DFT results

rev-vdW-DF2 gives the point defect $\mathrm{C_{Co}}^{0}$ in CoC$_2$N$_2$S$_2$ in C2/m (28-atom supercell) (remark: doubtful) a M$_{tot}$ per cell of 3 Bohr magnetons and a maximum local spin moment of 0.877 Bohr magnetons.

DFT-r2SCAN gives the point defect $\mathrm{Se_{N}}$ in willemite-II Si$_3$N$_4$ (1 out of 16) (remark: doubtful) a M$_{tot}$ per cell of 0.134 Bohr magnetons and a maximum local spin moment of 0.007 Bohr magnetons.

DFT-r2SCAN gives the point defect $\mathrm{B_{C}}$ in CaCN$_2$ in R-3m (1 out of 8) a M$_{tot}$ per cell of 1 Bohr magnetons and a maximum local spin moment of 0.265 Bohr magnetons.

DFT-PBE gives the point defect $\mathrm{N_{O}}$ (site 1 of 4) in LuYTa$_2$O$_8$ in C2 (12.5% N-doped) a M$_{tot}$ per cell of 1 Bohr magnetons and a maximum local spin moment of 0.784 Bohr magnetons.

DFT-r2SCAN gives Br substituting for S in CsCrS2 in R-3m (1 in 14) a M$_{tot}$ per cell of 22 Bohr magnetons and a maximum local spin moment of 3.056 Bohr magnetons.

DFT-PBEsol gives Si substituting for Ga in GaAl2N3 in P63mc (25% Si) (remark: doubtful) a M$_{tot}$ per cell of 0.213 Bohr magnetons and a maximum local spin moment of 0.043 Bohr magnetons.

DFT (LDA) gives the point defect $\mathrm{V_{Ge}}^{0}$ in phenacite-type Ge$_3$N$_4$ (28-atom supercell) a M$_{tot}$ per cell of 4 Bohr magnetons.

r2SCAN+rVV10 predicts that Pb substituting for Sc in ScGaAlInO6 in R3 (1 in 4) has a M$_{tot}$ per cell of 1 Bohr magnetons and a maximum local spin moment of 0.164 Bohr magnetons.

DFT-r2SCAN predicts that Sn substituting for Al in LiAlO2 in P41212 (1 in 8) has a M$_{tot}$ per cell of 1 Bohr magnetons and a maximum local spin moment of 0.141 Bohr magnetons.

DFT-PBE predicts that the point defect $\mathrm{V_{N}}^{0}$ (site 6 of 16) in Si$_2$GeN$_4$ in P1 (28-atom supercell) (remark: doubtful) has a M$_{tot}$ per cell of 0.498 Bohr magnetons and a maximum local spin moment of 0.107 Bohr magnetons.

DFT-PBE gives the point defect $\mathrm{Ga_{Pb}}$ in PbSbO$_2$Cl in Cmcm (1 out of 6) a M$_{tot}$ per cell of 1 Bohr magnetons and a maximum local spin moment of 0.183 Bohr magnetons.

DFT-PBEsol gives the point defect $\mathrm{La_{Hf}}$ in monoclinic HfO$_2$ in P2$_1$/c (1 out of 8) a M$_{tot}$ per cell of 1 Bohr magnetons and a maximum local spin moment of 0.332 Bohr magnetons.